Within r²SCAN on HSE06 geometries, Ge on Si's site next to interstitial Si in diamond cubic Si in Fd-3m (charge +1, spin 1/2, about Cs symmetry, nucleus: Si with 4 Si at 2.35 to 2.38 Å, 3.06 Å from the atom with the most spin, mean of 2 alike) (remark: this charge is never the stable one; the isotropic part lacks core polarization) is found to have an isotropic hyperfine interaction with the ²⁹Si nucleus of -17.2 MHz and an axial component b of the ²⁹Si hyperfine tensor (A∥ = a + 2b) of -1.63 MHz.